First-principles data

an O vacancy with added Se near the interface of amorphous SiO2 on amorphous InGaZnO4, 1.3 Å into the amorphous InGaZnO4 from interface 1 | r²SCAN (remark: one site in one model; a lower structure may be missing; includes a wider rearrangement of the stack; an unsure charge correction; not checked against measurements) | passivation reaction energy (negative if exothermic) exchanging atoms with trigonal Se (Fermi level at mid-gap of amorphous InGaZnO4) 0.25 eV | reaction energy of defect + H2Se → passivated defect + H2 (negative if exothermic), Fermi level at mid-gap of amorphous InGaZnO4 0.08 eV